{"formula": "Ruddlesden-Popper Sr2MoO4", "case": "(1 1 0) slab", "xc": "r2SCAN meta-GGA", "surface energy γ [J/m^2]": 1.10}
{"formula": "NiHfO3", "sg": "R3c", "xc": "HSE06 hybrid DFT", "formation energy [eV atom⁻¹]": -2.73}
{"formula": "Cr2Ti2O7", "sg": "P-1", "xc": "HSE06, on the structure from r2SCAN+U", "optical dielectric constant": 5.32}
{"formula": "Ta2OsAl3", "sg": "P63/mmc, #194", "xc": "r2SCAN meta-GGA", "bulk elastic modulus [GPa]": 204}
{"formula": "Mn2RuSn", "sg": "I-4m2, #119", "xc": "r2SCAN meta-GGA", "magnetization M [μB per atom]": 0.00}
{"formula": "D024 TiPt3", "sg": "P63/mmc", "case": "(0001) surface, slab: large", "xc": "BEEF-vdW, on RPBE's structures", "adsorption energy ΔE_H calculated with the BEEF-vdW functional [eV]": -0.36, "BEEF-vdW adsorption energy of CO [eV]": -1.38, "BEEF-vdW adsorption energy of H relative to that of CO [eV]": 1.02}
{"formula": "LiScRuTe", "sg": "F-43m, #216", "xc": "HSE06 hybrid DFT", "calculated band gap E_g [eV]": 0.66}
{"formula": "VNi12CuZn2", "sg": "I4/mmm, #139", "case": "(1 1 0) slab", "xc": "r2SCAN meta-GGA", "surface energy γ [J/m^2]": 2.32}
{"formula": "Ga2SiSe", "sg": "I-42d, #122", "case": "(2 1 1) slab", "xc": "r2SCAN meta-GGA", "surface energy γ [J/m^2]": 0.76}
{"formula": "Co10Ni3Si30", "sg": "R-3m, #166", "xc": "r2SCAN meta-GGA", "magnetization M [μB per atom]": 0.00}
{"formula": "Cd4ZnBe3S8", "sg": "P1, #1", "xc": "G0W0 with spin-orbit coupling", "calculated band gap E_g [eV]": 3.75}
{"formula": "Zr36In18N19", "sg": "P3m1", "case": "neutral N vacancy, N-rich", "xc": "r2SCAN meta-GGA", "defect formation enthalpy ΔH_f [eV]": -0.07}
{"formula": "BaSc2Te4", "sg": "Cmcm", "case": "(130) surface", "xc": "the study of adsorption in HSE06 (starting from r2SCAN's structures)", "CO adsorption energy (HSE06) [eV]": -0.59}
{"formula": "FeIr2Zn", "sg": "P-6m2, #187", "xc": "r2SCAN meta-GGA", "formation energy [eV atom⁻¹]": -0.16}
{"formula": "FeReO5", "sg": "C2/c, #15", "xc": "r2SCAN+U+rVV10", "largest atomic magnetic moment [μ_B]": 3.67, "saturation magnetisation μ_0M_s [T]": 0.00, "magnetic energy difference ΔE = E_other − E_FM (lowest-energy other order) [meV per magnetic atom]": -232}
{"formula": "HfMo2O8 (hafnium molybdate)", "sg": "Pmn21, #31", "xc": "HSE06 hybrid DFT", "calculated band gap E_g [eV]": 4.81}